Simulation summary

formula & symmetry & case & theory & remark & surface energy γ [J/m²] \\
\hline
orthorhombic BaZnOS (barium zinc oxysulfide) & Pca21, no. 29 & (100) facet, 12.5 Å thin film & WC & doubtful: it includes the strain energy of another functional's geometry & 0.51 \\
orthorhombic Pd2Se3(010) & Pbcn, no. 60 & 13.0 Å thin film & HSE06 & doubtful: it includes the strain energy of another functional's geometry & 0.49 \\
Ta2WAl & P4/mmm & (110) surface, 4.7 Å film & r²SCAN+SOC & - & 2.32 \\
orthorhombic AgF2 (silver difluoride) & Pbcn, no. 60 & (010) facet, 15.9 Å thin film & PBEsol & - & 0.78 \\
K2NiO2 & I4/mmm & (110) surface, 11.1 Å film & HISS & doubtful: it includes the strain energy of another functional's geometry & 0.20 \\
monoclinic TiV4Cr(010) & C2/m, no. 12 & 6.2 Å thin film & r2SCAN & - & 2.56 \\
monoclinic Ca2RhF8(001) & C2/m, no. 12 & 12.7 Å thin film & vdW-DF2 & doubtful: it includes the strain energy of another functional's geometry & 0.61 \\
Pt4Ni & I4/m & (110) surface, 4.3 Å film & PBEsol & - & 2.52 \\
AuCu2Zn & I-4m2 & (100) surface, 7.5 Å film & MACE-MPA-0 (machine-learned potential) & - & 1.13 \\
tetragonal SrPbSe2(110) & P4/mmm, no. 123 & 12.3 Å thin film & r2SCAN & doubtful & 0.23 \\
orthorhombic Pd2PtGe2(010) & Cmc21, no. 36 & 20.4 Å thin film & r2SCAN & - & 0.99 \\
trigonal In2Se (diindium selenide) & P-3m1, no. 164 & (11-20) facet, 8.1 Å thin film & HSE06 & doubtful: it includes the strain energy of another functional's geometry & 0.17 \\